PBEsol gives a tungsten atom occupying a gallium lattice site in ZnInGaO4 (R3m) (ordered model, charge +3) (remark: its small supercell probably lowers the symmetry) a W–O distance to the 3 nearest O neighbors of 1.83 Å, a W–O bond-stretching stiffness for each of the 3 O atoms closest to W of 25.5 eV/Å², a 4th to 5th shortest W–O interatomic distance of 1.92 Å and a radial spring constant between tungsten and the 4th to 5th closest oxygen atoms of 12.3 eV/Å². r2SCAN predicts that Si on Ga's site in zinc-blende GaAs (F-43m) (charge +1, Td symmetry) has a Si–As separation averaged over 4 neighbours of the defect's silicon atom (64-site supercell, single-k-point sampling) of 2.396 Å and a net integrated spin magnetization of 0 μ_B. RPBE gives Ag at the Cu(111)/TaN(0001) coincidence interface with Ta-terminated WC-type TaN (one solute atom per 0.66 nm², matched at 4:3 surface cells, rotated by 30°, TaN strained by -0.6% and -0.6%) (remark: the same calculation in r2SCAN missed its lab check; an idealized interface, with no sites tried inside the TaN; the conductor would break within itself first) a free-surface minus interface segregation energy per solute atom (Rice-Wang, negative = embrittling), with the solute on the TaN fracture surface of -1.02 eV. PBEsol gives wurtzite AlN with Sc on 41.7% of the cation sites, with the dopants filling adjacent basal planes in turn (stress-free, Al28Sc20N48 cell, uniform polarization reversal through the layered hexagonal structure) (remark: the same calculation in r2SCAN+rVV10 missed its lab check; real films switch at far lower fields) a theoretical intrinsic coercivity from the steepest slope of the polarization-reversal path, forward of 8.6 MV/cm and an E_c,int from the path's maximum slope, backward direction of 8.6 MV/cm. r2SCAN+rVV10 gives a freestanding (011)-oriented ZrO2 thin film 8 cation layers thick, cut from the ferroelectric orthorhombic Pca2_1 phase (polar axis c, with 1 × (NH2⁻ added on the positive face and H⁺ added on the negative face) per 38 Å² cell) (remark: not checked against measurements) an average bond length d_avg of O coordinated to 2 metal atoms at the surface with negative polarization charge of 2.07 Å, a mean atoms-in-molecules (AIM) charge per O atom bonded to 2 cations at the negative (P−) polar face of -1.31 e, an average bond length d_avg of O coordinated to 3 metal atoms at the surface with negative polarization charge of 2.13 Å, a mean atoms-in-molecules (AIM) charge per O atom bonded to 3 cations at the negative (P−) polar face of -1.32 e, an average M–(μ_2-OH) bond length at the P− surface of 2.22 Å and an average net Bader charge of 2-fold cation-coordinated OH at the negative polar surface of -0.72 e. r2SCAN + Landauer transport gives silicon at the Σ11 [1-10](332) symmetrical tilt grain boundary in body-centered cubic molybdenum (substituting for Mo, 1.07 solute atoms per nm²) (remark: this method missed its lab check on pure metals' clean boundaries; may not be converged) an additional specific resistance due to the solute of -0.071 fΩ m², an AR of 0.843 fΩ m², an average probability of electron reflection of 50.4 % and a Landauer conductance per unit cross-sectional area of 0.5973 ×10¹⁵ S/m². optB88-vdW//r2SCAN+rVV10 gives the reaction Ru(dmbd)(CO)3 → Ru(CO)3* + dmbd* (Ru(dmbd)(CO)3 = tricarbonyl(2,3-dimethylbutadiene)ruthenium) at a full inhibitor layer of acetic acid (bound by AcOH → C2H3O2* + ½ H2; 5.6 per nm²) on TiN(100) (clean surface) (1.78 nm² cell) (remark: not checked against measurements; from a constrained structure, not a true saddle) an apparent activation energy relative to the separated reactants of 3.63 eV and a ΔE_TS, inhibited minus uninhibited surface, each at its best site of 4.56 eV. PBEsol on HSE06 geometries gives a vacancy of C next to a vacancy of Si in 4H-SiC (P63mc) (4H polytype, charge +1, spin 3/2, on the hexagonal site of C and the hexagonal site of Si, about C3v symmetry) (remark: a state with opposed spins is lower; not HSE06's ground state; not a gapped ground state in this method) a net spin magnetization summed over all C sites of 2.71 electrons and a net spin magnetization summed over all Si sites of 0.29 electrons. r2SCAN ΔSCF on r2SCAN+rVV10 geometries gives a surface Si atom (bonded to 2 Si and 4 Ti, and to Zr of the adsorbate; 0.1 Å below the adsorbate-free surface's top heavy atom; one of 2 alike) beside intact adsorbed ZrCl4 on bare C54-TiSi2(001) (coverage 0.64 per nm²) (remark: its lab check passed, but had no case like this; the thin slab distorts; the surface is metastable, as it has a lower form; partly dissociated, with a bond stretched by over 18%) an E_B(Si 2p3/2) (E_F = 0, calibrated to one experimental line) of 98.89 eV, a ΔE_B(Si 2p3/2) relative to the substrate line of -0.08 eV, a Si 2p3/2 CLS in the initial-state approximation, relative to the substrate peak of -0.08 eV and a final-state contribution to the Si 2p3/2 core-level shift relative to the substrate peak of 0.00 eV. PBEsol ΔSCF on r2SCAN geometries predicts that a fluorine atom occupying an oxygen lattice site neighboring a hafnium atom occupying a silicon lattice site in alpha-quartz SiO2 (P3221) (charge +1, atom: F with 1 Si at 1.59 Å, part of the defect) (remark: such values missed their lab check, which had only other elements) has a F 1s core-level binding energy shift relative to substitutional F on the O site in charge state +1 of -3.15 eV. r2SCAN+rVV10 predicts that the reaction [C3H9OSi]* + Hf(NMe2)4 → NMe2* + [C3H9OSi]Hf(NMe2)3* (Hf(NMe2)4 = tetrakis(dimethylamido)hafnium) at a full inhibitor layer of methoxytrimethylsilane (bound by SiMe3(OMe) → SiC4H11O* + ½ H2; 2.5 per nm²), less one molecule per cell, on clean ruthenium (0001) surface (1.57 nm² cell) (remark: not checked against measurements; from a constrained structure, not a true saddle) has an apparent activation energy relative to the separated reactants of -0.02 eV and a transition-state energy relative to the adsorbed state of 1.65 eV. r2SCAN (VASP) predicts that Cd substituting for Ga at an intrinsic stacking fault (ISF) on (111) in GaP (F-43m) (charge -1) has a Bader charge of Cd at the site nearest the fault plane of 0.6 e, a closest cadmium–phosphorus contact at the position nearest the plane of the fault of 2.506 Å, a distance of the Cd atom from its nominal position when occupying the site nearest the fault plane of 0.01 Å, a Q_Bader(Cd), far from the fault of 0.6 e, a minimum Cd–P distance far from the fault plane of 2.497 Å and an off-center displacement of Cd far from the fault of 0.01 Å.